crystal & symmetry & theory & E_form [eV/atom] & lab value \\
\hline
triclinic AgPtF6 & No. 2 & r2SCAN+rVV10 & -1.49 & - \\
tetragonal Sr2Fe2O5 & No. 123 & r2SCAN+U & -2.38 & Sr2Fe2O5 (Ima2): formation enthalpy -509.6 kcal/mol (298 K) \\
monoclinic La2ZrO5 & No. 11 & PBE & -3.45 & - \\
V2H & Ibam & r²SCAN & -0.17 & - \\
tetragonal TbPd3Au4 & No. 111 & r²SCAN & -0.46 & - \\
orthorhombic Cu2CoO3 & No. 59 & PBE+U & -0.90 & - \\
tetragonal YbNiBeSi2 & No. 119 & r²SCAN & -0.62 & - \\
rhombohedral AuVS2 & No. 160 & r²SCAN & -0.81 & - \\